the sodium lithium cadmium iodide NaLiCdI₄ (P2/m) was studied in OFR2, where its me* equals 0.47 m_e.